Computed values

formula  system  functional  remark  infrared intensity (per cell, field normal to the surface) [km/mol]
silicon (001) (clean, 2x1 reconstruction)  band of the bend of SiH bonded to C and two Si (the 3rd highest in wavenumber of 3 such; one mode per cell) at the reacting site after the step Si2H6(g) → Si2H5* + H* (at the two atoms of one dimer (bare Si and bare C)), 2.4 nm² surface cell  PBEsol  not checked against measurements; the product may have lower forms  0.0